crystal & space group & method & remark & result \\
\hline
PdNi2Ag2In & P3m1 & SevenNet-l3i5 (machine-learned potential) & - & C11 198.1 GPa; C12 119.5 GPa; C13 84.78 GPa; C33 196.4 GPa; C44 18.41 GPa \\
AgAlTiSe4 & I-4 & SCAN+rVV10 & - & theoretical band gap 1.3 eV \\
Mn2PdNi6 & C2/m & SevenNet-0 (machine-learned potential) & - & min. optical phonon freq. at Γ (imag. as negative) 75.87 cm-1 \\
CsRbK2Cl4 & P2/m & PBEsol & doubtful & hole effective mass (harmonic mean over directions) 1.737 m₀ \\